Calculated properties

When an In atom (bonded to 5 O at 2.08 to 2.28 Å) in amorphous InGaZnO4 (quenched, defect-free, sample ID 5) is calculated with LAK on r²SCAN geometries (remark: such values missed their lab check, which had only other elements; a learned potential made the glass), the C_Q (e²qQ/h) of ¹¹⁵In is 113 MHz.
When an In atom (neighbours O at 2.14, 2.15, 2.21, 2.24, 2.28 and 2.31 Å; nearest metal Zn at 3.14 Å; 2.59 Å from the defect) at interstitial H (charge +1; as a hydroxyl; nearest metals Zn at 2.5 Å, In at 2.6 Å, In at 2.6 Å, Zn at 2.6 Å and Zn at 2.9 Å) in amorphous oxide of In and Zn in the atomic ratio 1:1 is calculated with r²SCAN (remark: such values missed their lab check, which had only other elements; a learned potential made the glass; includes a lasting rearrangement of the glass; the sign means little, as η is near 1), the C_Q (e²qQ/h) of ¹¹⁵In is 173 MHz and the electric field gradient asymmetry parameter is 0.93.
When an In atom (neighbours O at 2.11, 2.13, 2.16 and 2.22 Å; H at 1.83 Å; nearest metal In at 3.19 Å; 1.83 Å from the defect) at interstitial H (charge -1; as H on metal; nearest metals In at 1.8 Å, In at 2.2 Å, In at 2.8 Å, In at 3.4 Å and In at 3.5 Å) in amorphous In2O3 is calculated with LAK on r²SCAN geometries (remark: such values missed their lab check, which had only other elements; a learned potential made the glass; usually not the lowest form at this charge), the C_Q (e²qQ/h) of ¹¹⁵In is -125 MHz and the electric field gradient asymmetry parameter is 0.50.
We ran r²SCAN on an In atom (bonded to 5 O; to 6 O without the defect; 2.33 Å from the defect) at an O vacancy holding one H (charge +1; as H on metal; the missing O was bonded to 3 In; nearest metals In at 2.0 Å, In at 2.3 Å, In at 2.4 Å, In at 3.1 Å and In at 3.6 Å) in amorphous phase of In-Ga-Zn-O with 10:1:1 cation stoichiometry (remark: such values missed their lab check, which had only other elements; a learned potential made the glass) and found that its C_Q (e²qQ/h) of ¹¹⁵In is 347 MHz and its electric field gradient asymmetry parameter is 0.30.
We ran r²SCAN with semicore states on an In atom (bonded to 6 O at 2.11 to 2.33 Å) in amorphous In-Ga-Zn oxide (In:Ga:Zn = 4:2:3) (defect-free, quenched sample 1) (remark: such values missed their lab check, which had only other elements; a learned potential made the glass) and found that its C_Q (e²qQ/h) of ¹¹⁵In is 197 MHz.
When an In atom (bonded to 5 O; 2.71 Å from the defect) at an O vacancy (charge +2; the missing O was bonded to 1 In and 2 Ga; nearest metals Ga at 1.8 Å, Ga at 2.2 Å, In at 2.7 Å, Ga at 3.5 Å and Ga at 3.5 Å) in amorphous oxide of In and Ga in the atomic ratio 1:2 is calculated with r²SCAN (remark: such values missed their lab check, which had only other elements; a learned potential made the glass; includes a lasting rearrangement of the glass), the C_Q (e²qQ/h) of ¹¹⁵In is 347 MHz and the electric field gradient asymmetry parameter is 0.39.
We ran HSE06 on r²SCAN geometries on an In atom (bonded to 6 O; to 5 O without the defect; 3.18 Å from the defect) at interstitial H (charge -1; as a hydroxyl; nearest metals Ga at 2.5 Å, In at 2.7 Å, Ga at 3.2 Å, In at 3.2 Å and Ga at 3.5 Å) in amorphous phase of In-Ga-Zn-O with 2:2:1 cation stoichiometry (remark: such values missed their lab check, which had only other elements; a learned potential made the glass; it may ionize in a larger cell; metals trap two of the electrons, and in HSE06 such forms are almost never as stable as charge +1; includes a lasting rearrangement of the glass) and found that its C_Q (e²qQ/h) of ¹¹⁵In is 197 MHz.
When an In atom (bonded to 5 O; to 6 O without the defect; 2.59 Å from the defect) at an O vacancy (charge 0; the missing O was bonded to 4 In; nearest metals In at 1.9 Å, In at 2.0 Å, In at 2.6 Å, In at 2.6 Å and In at 3.6 Å) in amorphous phase of In-Ga-Zn-O with 3:1:1 cation stoichiometry is calculated with LAK on r²SCAN geometries (remark: such values missed their lab check, which had only other elements; a learned potential made the glass), the C_Q (e²qQ/h) of ¹¹⁵In is -227 MHz.